bare W(110) slab, reaction Si(nBu)(OH)3 → Si(nBu)(OH)2* + OH* (Si(nBu)(OH)3 = butyltrihydroxysilane), A = 1.13 nm², P = 10 Pa
functional: transition-state theory on optB88-vdW//r²SCAN+rVV10
remark: r2SCAN+rVV10 missed its lab check on sticking probabilities
log10(k_rev/s⁻¹) at 250 °C: 6.2